Simulation summary

HSE06 gives sulfur replacing tellurium (STe) in monoclinic HgGa2Se2Te2 (C2) (1 in 10) a theoretical widest gap near the Fermi level of 1.481 eV and a theoretical gap between filled and empty levels of 1.481 eV.
HSE06 gives cubic HfRhPdSn (F-43m) a density of states within about 0.2 eV of the Fermi level of 0.439 states/eV per atom and a mean Fermi velocity of 5.161 10⁵ m/s.
HSE06 gives the (1 0 0) perovskite calcium hafnium sulfide surface (10.4 Å film) a theoretical band gap of 2.70 eV.
PET-OMat-S (machine-learned potential) gives a neutral As vacancy (site 3 of 5) in In2Ga4PAs5 (Cm) (36-atom cell, from the pure elements) a defect formation energy of 2.95 eV.
HSE06+D3 gives an isolated sheet of monoclinic InGa3Se3S (Pm) (2 layers) (remark: doubtful) an ionization potential of 6.27 eV.
HISS predicts that hexagonal Mo3Ru2Ni (P-6m2) has a density of states within about 0.4 eV of the Fermi level of 0.592 states/eV per atom.
r²SCAN predicts that a neutral Te vacancy (site 1 of 5) in Sn2Ge5Se2Te5 (Cm) (42-atom cell, from the pure elements) has a defect formation energy of 2.23 eV.
r²SCAN predicts that strontium replacing potassium (SrK) in monoclinic Rb3KAg2Sb2 (Pm) (1 in 4) (remark: doubtful) has a substitution energy of 0.27 eV.
PBEsol gives tetragonal Fe4Co7Pt3 (P4mm) a density of states within about 0.4 eV of the Fermi level of 0.917 states/eV per atom, a spin polarisation near the Fermi level of -49.01 % and a largest spin moment on one atom of 2.734 μB.
r²SCAN predicts that tetragonal Ti2In (I4/mmm) has a density of states within about 0.4 eV of the Fermi level of 0.857 states/eV per atom.
PBEsol gives iron replacing copper (FeCu) in tetragonal SrCuO2 (1 in 8) (remark: doubtful: the cells may be in different spin or electronic states, so their differences needn't come from the stated change) a density of states within about 0.4 eV of the Fermi level of 0.195 states/eV per atom.
r2SCAN+D3(BJ)-ATM+SOC gives cubic Ti6PdSn (Pm-3) a density of states within about 0.4 eV of the Fermi level of 1.117 states/eV per atom.
PBEsol gives mercury replacing gallium (HgGa) in tetragonal Mg5GaSn (P4/mmm) (1 in 8) (remark: doubtful) a density of states within about 0.4 eV of the Fermi level of 0.289 states/eV per atom.
MEAM (force field) predicts that the (1 1 0) tetragonal VPt8 surface (I4/mmm) (11.7 Å film) has a surface energy of 2.39 J/m².
PBEsol predicts that a neutral phosphorus monovacancy (VP) in tetragonal ScPt5P (P4/mmm) (28-atom cell, from the pure elements) has a defect formation energy of 3.22 eV.
WC gives the (1 0 0) tetragonal BaIrRhSi2 surface (I-4m2) (4.1 Å film) a work function of 4.47 eV.
optB88-vdW gives the (0 0 1) cubic SrRhAs surface (P2_13) (6.5 Å film) (remark: doubtful: it includes the strain energy of another functional's geometry) a surface energy of 1.10 J/m².
HSE06 predicts that VWCo2Ge2 (Pmn21) has an energy of formation of 0.01 eV per atom.
HSE06 gives aluminum replacing zinc (AlZn) (site 1 of 2) in willemite-type zinc germanate (1 in 12) a theoretical widest gap near the Fermi level of 3.813 eV and a theoretical gap between filled and empty levels of 0.000 eV. In experiments on undoped Zn2GeO4 (R-3), the band gap is 4.68 eV.
PBEsol predicts that yttrium replacing lanthanum (YLa) (6-fold site) in rhombohedral La4Ti3O12 (R-3) (1 in 12) has a substitution energy of 0.14 eV.
r2SCAN+SOC gives triclinic Ta7VC8 (P-1) a density of states within about 0.4 eV of the Fermi level of 0.341 states/eV per atom.
HSE06 predicts that Br substituting for F (site 2 of 6) in Ba2TiOF6 (Cc) (1 in 24) (remark: doubtful: it includes the strain energy of another functional's geometry) has a substitution energy of 3.60 eV.
r2SCAN+SOC predicts that the (1 0 0) tetragonal YPt5Al2 surface (I4/mmm) (6.1 Å film) (remark: doubtful) has a density of states within about 0.2 eV of the Fermi level of 0.343 states/eV per atom.
PBEsol gives the (001) surface of Co5Ga6 (Immm) (18.0 Å film) a theoretical band gap of 0.00 eV.